DFT results

Crystal; Symmetry; System; Theory; Remark; Conduction band minimum below the vacuum level [eV]
Rb2K2OBr2; I4/mmm; (001) surface, 8.6 Å film; MVS; -; 0.45
LuScS2Br2; Pmm2, #25; two-dimensional crystal, 2 layers; r²SCAN+D3(BJ); doubtful; 4.54
sodium hexafluoroscandate(001) surface; P2_1/c, #14; 4.1 Å film; r²SCAN+D3(BJ); -; 0.78
Cd4SnS5(110) surface; I4/mmm, #139; 10.9 Å film; r²SCAN+SOC; -; 4.27
CaHgI2; R-3m; (11-20) surface, 15.4 Å film; HSE06; -; 2.11
LaBrI2(110) surface; P2_1/m, #11; 11.6 Å film; r²SCAN; -; 4.10
SnGe2(100) surface; Imma, #74; 8.4 Å film, hydrogen-capped; PBEsol; -; 3.76
bismuth selenobromide; P3m1, #156; two-dimensional crystal, 4 layers; rVV10; doubtful; 4.70
Mg2Ga2S5; P-3m1, #164; two-dimensional crystal, 1 layer; TASK; -; 3.00
Ga5AlN3Sb3; Cm; (010) surface, 5.6 Å film; TASK; -; 3.66
YH2Cl(11-20) surface; P6/mmm, #191; 3.8 Å film; PBEsol; -; 3.33
WV2O6; P42/mnm; (100) surface, 4.6 Å film; HSE06; -; 4.44
KMoPO5Cl(100) surface; P4/nmm, #129; 6.4 Å film; rMS-RPBEl; -; 3.38
FrSeO2F(010) surface; P2_1/m, #11; 13.2 Å film; HSE06; -; 2.21
In2AlAs2Sb(100) surface; I-4m2, #119; 4.3 Å film; HSE06; -; 3.49
InGaS2; Cm; sheet, 1 layer; HSE06+D3; doubtful; 3.29